Simulation summary

r2SCAN+rVV10 run on TlCa₂AsTe₄ (space group Cmmm, No. 65) finished: calculated E_g^dir = 0.85 eV
r2SCAN run on Sr₇W₄O₁₉ (space group C2, No. 5) finished: density = 6.91 g/cm³, energy relative to competing phases = -7 meV/atom, E_coh = 6.23 eV/atom